Simulation summary

When a neutral Sb vacancy (site 3 of 3) in AgSn2Sb3 in Cc (36-atom cell) is calculated with HSE06, the density of states within about 0.4 eV of the Fermi level is 0.168 states/eV per atom.
When a neutral Y vacancy (next to 2 P and 3 S) in Y8P3S4 in C2/m (30-atom cell) is calculated with LAK, the density of states within about 0.4 eV of the Fermi level is 0.329 states/eV per atom.
We ran SG4 on a neutral V_Ni center in cubic Sc₂RuNi in Fm3̄m (periodic cell with 32 atoms) and found that its density of states within about 0.4 eV of the Fermi level is 0.482 states/eV per atom.
When an Au_Al center in hexagonal AlB₂ in P6/mmm (6.25% Au-doped) is calculated with LDA, the density of states within about 0.4 eV of the Fermi level is 0.142 states/eV per atom.
We ran optPBE-vdW on a Cl_S center (site 5 of 5) in monoclinic Sn₄S₅SeTe₂ in Pm (1-in-10 replacement) and found that its density of states within about 0.4 eV of the Fermi level is 0.282 states/eV per atom.
When cubic Mn₇Fe in Fm3̄m is calculated with BEEF-vdW, the density of states within about 0.4 eV of the Fermi level is 1.523 states/eV per atom and the largest spin moment on one atom is 0.000 μB.
We ran BEEF-vdW on a neutral V_Hf center (next to 3 C and 3 N) in triclinic Hf₆C₃N₂O in P1̄ (periodic cell with 36 atoms) and found that its density of states within about 0.4 eV of the Fermi level is 0.212 states/eV per atom.
When cubic V₂Pd in Fd3̄m is calculated with AM05 (remark: doubtful: the average over energy may be far from the value at the Fermi level itself, and can even change the other way), the density of states within about 0.4 eV of the Fermi level is 0.978 states/eV per atom.
We ran HSE06 on a Sc_Pd center in L12 FePd₃ (1-in-24 replacement) and found that its density of states within about 0.4 eV of the Fermi level is 0.400 states/eV per atom, its spin polarisation near the Fermi level is -28.41 %, its net spin moment of the cell is 33.63 μB and its largest spin moment on one atom is 3.868 μB.
When a neutral P-on-Se antisite in La3PSe2 in Immm (30-atom cell) is calculated with TASK, the density of states within about 0.4 eV of the Fermi level is 0.395 states/eV per atom.
We ran optB88-vdW on a neutral V_Sr center (4-fold site) in trigonal Sr₆ZnBi₂ in P31m (periodic cell with 27 atoms) (remark: doubtful: the average over energy may be far from the value at the Fermi level itself, and can even change the other way) and found that its density of states within about 0.4 eV of the Fermi level is 0.501 states/eV per atom.
When a neutral V_C center (site 2 of 4) in tetragonal HfTa₅C₆ in P4/mmm (periodic cell with 48 atoms) is calculated with r²SCAN+SOC, the density of states within about 0.4 eV of the Fermi level is 0.291 states/eV per atom.
When a neutral Si_Ir center in rhombohedral IrNiGe₂Si₂ in R3̄m (periodic cell with 24 atoms) is calculated with HSE06, the density of states within about 0.4 eV of the Fermi level is 0.262 states/eV per atom.
We ran PBEsol on a neutral Cu vacancy in Y3CuAl3 in P-1 (28-atom cell) and found that its density of states within about 0.4 eV of the Fermi level is 0.936 states/eV per atom.
When hexagonal Sr₂Pt₃Zn₆ in P6̄2m is calculated with r²SCAN+SOC, the density of states within about 0.4 eV of the Fermi level is 0.365 states/eV per atom.
When monoclinic CaIn₂SnTe₄ in P2/m is calculated with HSE06, the density of states within about 0.4 eV of the Fermi level is 0.382 states/eV per atom.